{"compound": "Sr2CuReO6", "space_group": "I4/m", "method": "r2SCANh", "formation energy [eV/atom]": -2.21}
{"compound": "(H₃O)UO₂(PO₄)", "space_group": "Pc, No. 7", "method": "r2SCAN+rVV10", "formation energy [eV/atom]": -2.19}
{"compound": "ullmannite-type BiIrSe", "method": "r²SCAN", "formation energy [eV/atom]": -0.32}
{"compound": "LaLu₂AcTe₆ (lanthanum lutetium actinium telluride)", "space_group": "Amm2, No. 38", "method": "r²SCAN", "formation energy [eV/atom]": -1.74}